optB88-vdW//rev-vdW-DF2 run on HCOOH* → COOH* + H* on Mo(321) precovered with 3.0 (CH₃)₃CN/nm², cell cross-section 1.67 nm^2 (remark: the same calculation in rev-vdW-DF2 missed its lab check on clean surfaces' barriers; the layer has a lower arrangement that the search missed; counts from the reactant's rearranged layer; the search may have missed a lower arrangement of the layer; the clean surface's cell may differ in width) finished: E_TS(covered) − E_TS(clean), both relative to the gas phase = 0.19 eV
optB88-vdW//rev-vdW-DF2 run on reaction Ru(hfac)2(CO)2* → Ru(hfac)(CO)2* + hfac* on Ru(0001) precovered with 5.0 H per nm², 1.59 nm² cell, hfac: hexafluoroacetylacetonate (remark: the same calculation in rev-vdW-DF2 missed its lab check on clean surfaces' barriers; the search may have missed a lower arrangement of the layer; the clean surface was searched harder than the layer; DFT didn't follow the whole path; the clean surface's value is doubtful; it binds differently on the clean surface) finished: E_TS(covered) − E_TS(clean), both relative to the gas phase = -0.20 eV